First-principles data

Q: What does HSE06 ΔSCF on r2SCAN geometries give for Al at a substitutional site complexed with N at a substitutional site (Al_C–N_C) in cubic diamond (C) (charge -2, atom: C with 3 C at 1.51 to 1.52 Å and 1 Al at 1.87 Å, 1.9 Å from the defect) (remark: such values missed their lab check; one k-point can split like atoms by about 0.3 eV)?
A: The ΔE_B(C 1s) relative to the perfect crystal is -3.92 eV.

Q: What does r2SCAN+rVV10//rev-vdW-DF2 give for the reaction MoCp2Cl2* → Mo(cyclo[CCHCHCHCH])CpCl2* + H* on Mo(110) precovered with 9.1 CO per nm² (surface cell area 1.75 nm²) (remark: the same calculation in rev-vdW-DF2 missed its lab check on clean surfaces' barriers; any barrier to entering the layer is left out)?
A: The energy of the activated complex relative to the reactant in the gas phase is -1.09 eV.